Calculated properties

Task: estimate the r²SCAN+rVV10 on rescaled r²SCAN geometries result for the bound Br–vacancy pair, with the vacancy on the Si site, in hexagonal vanadium disilicide (VSi2) in P6_222, hexagonal (Br adjacent to 5 V and 9 Si) (remark: not checked against measurements; the lowest interstitial has a host atom off its site, which may take a high barrier to reach; in the undisturbed crystal it would dissolve less, bind to vacancies much more strongly and perhaps move faster).
Answer: E_b of interstitial Br to the vacancy (no ZPE, E_b > 0 for attraction) 6.87 eV and trapping energy of interstitial bromine at the vacancy (positive if trapping is favourable, including r2SCAN zero-point energy) 6.87 eV

Task: estimate the r²SCAN+rVV10 on rescaled r²SCAN geometries result for the bound Br–vacancy pair, with the vacancy on the Al site, in cubic ruthenium aluminide (RuAl) in Pm-3m, cubic (Br adjacent to 8 Ru and 6 Al) (remark: not checked against measurements; the small cell strains the interstitial, raising its energy; the lone vacancy reconstructs, with one Ru atom moved from its own site to a site of Al).
Answer: E_b of interstitial Br to the vacancy (no ZPE, E_b > 0 for attraction) 6.73 eV and trapping energy of interstitial bromine at the vacancy (positive if trapping is favourable, including r2SCAN zero-point energy) 6.75 eV